Computed values

GaAlN2 (P3m1) was studied in PBEsol, where its atomic volume equals 10.9 Å^3/atom.

Within r²SCAN, YSH (P63/mmc, #194) is found to have an atomic volume of 15.2 Å^3/atom.